Calculated properties

When Ag2CdHfSSe3 (Amm2) is calculated with r2SCAN, the volume is 27 Å³/atom.
When double perovskite Ba2MgMoO6 is calculated with MACE-MPA-0 (machine-learned potential), the volume is 14 Å³/atom.
We ran HSE06 on Ti5Al2C3 (R-3m) (+1% uniaxial strain along [11-20]) and found that its volume is 13 Å³/atom.
We ran PBEsol on Cd2Zn3S4Te (R3m) and found that its volume is 23 Å³/atom.